First-principles data

SevenNet-0 (machine-learned potential) run on BeZnSe2 [I-42d] finished: enthalpy of formation = -0.75 eV per atom
GGA-PBEsol run on MoOs2Al [Fm-3m] finished: enthalpy of formation = -0.10 eV per atom
PET-OMat-S (machine-learned potential) run on Hf3NbC4 [No. 221] finished: enthalpy of formation = -0.90 eV per atom
DFT-LDA run on NiSe [R3m] (remark: doubtful: it includes the strain energy of another functional's geometry) finished: enthalpy of formation = -0.33 eV per atom [lab value: NiSe (phase not stated): formation enthalpy = -14.7 kcal/mol (precipitated)]
GGA-PBEsol run on Sc5GaN6 [No. 187] finished: enthalpy of formation = -1.68 eV per atom
r2SCAN meta-GGA run on LiLaHfZrO6 [No. 82] (remark: doubtful: it includes the strain energy of another functional's geometry) finished: enthalpy of formation = -3.51 eV per atom
GGA-PBEsol run on NaTlCl3 [No. 225] finished: enthalpy of formation = -1.05 eV per atom
GGA-PBE run on Al4TiC4 [No. 164] finished: enthalpy of formation = -0.27 eV per atom
MS2 run on In2Ga3As3Bi2 [No. 160] (remark: doubtful: it includes the strain energy of another functional's geometry) finished: enthalpy of formation = -0.05 eV per atom
SevenNet-0 (machine-learned potential) run on Pb2Si3C3Sn2 [No. 160] (remark: doubtful: it includes the strain energy of another functional's geometry) finished: enthalpy of formation = 0.33 eV per atom
PET-OMat-S (machine-learned potential) run on NbCrN2 [No. 25] finished: enthalpy of formation = -0.75 eV per atom
GGA-PBEsol run on Hf4PtZn [No. 12] finished: enthalpy of formation = -0.47 eV per atom
GGA-PBE run on SbNbSe4 [No. 187] (remark: doubtful: it includes the strain energy of another functional's geometry) finished: enthalpy of formation = -0.32 eV per atom
GGA-PBE run on ScCr4Sb2 [No. 102] finished: enthalpy of formation = 0.01 eV per atom
GGA-PBEsol run on Ti3Co2Al2 [C2/m] finished: enthalpy of formation = -0.35 eV per atom
GGA-PBE run on TaWMoP3 [No. 146] finished: enthalpy of formation = -0.66 eV per atom
r2SCAN meta-GGA run on PbSrSn2O6 [No. 225] finished: enthalpy of formation = -2.03 eV per atom
MACE-MPA-0 (machine-learned potential) run on Cu3Fe [No. 225] finished: enthalpy of formation = 0.19 eV per atom
PBEsol+D3 run on InGaS2 [P-6m2] (remark: doubtful: it includes the strain energy of another functional's geometry) finished: enthalpy of formation = -0.65 eV per atom
GGA-PBE run on TiNbSi4 [Amm2] (remark: doubtful: it includes the strain energy of another functional's geometry) finished: enthalpy of formation = -0.48 eV per atom
DFT-LDA run on TiZrVSi6 [P2] (remark: doubtful: it includes the strain energy of another functional's geometry) finished: enthalpy of formation = -0.58 eV per atom
SevenNet-l3i5+D3(BJ) (machine-learned potential) run on GaAl2Sb3 [No. 9] finished: enthalpy of formation = -0.09 eV per atom
GGA-PBEsol run on TiTa [Pm-3m] finished: enthalpy of formation = 0.11 eV per atom
GGA-PBEsol run on Tl2OsCl3Br3 [No. 42] finished: enthalpy of formation = -0.68 eV per atom
GGA-PBE run on CdIn2S4 [No. 227] (remark: doubtful: it includes the strain energy of another functional's geometry) finished: enthalpy of formation = -0.64 eV per atom
rSCAN run on Ge2Si3C3Sn2 [P3m1] (remark: doubtful: it includes the strain energy of another functional's geometry) finished: enthalpy of formation = 0.37 eV per atom
PBE+U run on GeFe2O4 [I41/amd] finished: enthalpy of formation = -1.83 eV per atom
PBE+D3(BJ) run on LaNbS4 [Cm] finished: enthalpy of formation = -1.25 eV per atom
PW91 run on AgCu3As4S4 [No. 6] (remark: doubtful: it includes the strain energy of another functional's geometry) finished: enthalpy of formation = -0.15 eV per atom
r2SCAN meta-GGA run on VPt3Se8 [No. 10] (remark: doubtful: it includes the strain energy of another functional's geometry) finished: enthalpy of formation = -0.50 eV per atom
vdW-DF-cx run on PbAlSiH [P3m1] finished: enthalpy of formation = 0.20 eV per atom
SevenNet-l3i5 (machine-learned potential) run on ordered Sn0.5Si0.5C [No. 156], P3m1 ordered phase, 12% dissimilar pairs finished: enthalpy of formation = 0.40 eV per atom